## gas-phase dissociative ionization e⁻ + Ir(EtCp)(CO) → Ir(CO)⁺ + EtCp + 2 e⁻
B2GP-PLYP-D3(BJ)//ωB97X-D3(BJ) results
remark: not checked against measurements; a ground state's spin is unsure
thermodynamic threshold (T = 0 K): 12.08 eV

## process CHFBr(g) + e⁻ → CHBr(g) + F⁺(g) + 2e⁻
ωB97M-V//ωB97X-D3(BJ) results
remark: not checked against measurements; a ground state's spin is unsure
thermodynamic threshold (T = 0 K): 22.25 eV

## gas-phase ion-pair formation e⁻ + Ta(NtBu)(NEt2)3 → Ta(NtBu)(NEt2)2⁻ + NEt2⁺ (rearranged) + e⁻
r²SCAN-D4//ωB97X-D3(BJ) results
remark: not checked against measurements
thermodynamic threshold (T = 0 K): 8.57 eV

## gas-phase dissociative electron attachment e⁻ + SnMe2 → SnMe + CH3⁻
PBE0-D3(BJ)//ωB97X-D3(BJ) results
remark: not checked against measurements
thermodynamic threshold (T = 0 K): 2.37 eV

## the gas-phase dissociative ionization e⁻ + InCl2(OH) → InCl2 + OH⁺ + 2 e⁻
PBE0-D3(BJ)//ωB97X-D3(BJ) results
remark: not checked against measurements
thermodynamic threshold (T = 0 K): 16.26 eV

## electron-attachment-induced fragmentation of vapor-phase TiCl3(O2CH) into TiCl2(O2CH)⁻ and neutral Cl
ωB97M-V//ωB97X-D3(BJ) results
remark: not checked against measurements; far from the other functionals
thermodynamic threshold (T = 0 K): 1.33 eV

## EI fragmentation pathway NbH + e⁻ → Nb⁺ + H + 2e⁻ (gas phase)
CCSD(T)//ωB97X-D3(BJ) results
remark: not checked against measurements; an atom's spin-orbit lowering may be too small
thermodynamic threshold (T = 0 K): 9.45 eV

## formation of rearranged As(CF3)⁺ from As(CF3)2 by electron impact in the gas phase (other products: CF3 + 2e⁻)
PBE0-D3(BJ)//ωB97X-D3(BJ) results
remark: not checked against measurements
thermodynamic threshold (T = 0 K): 11.00 eV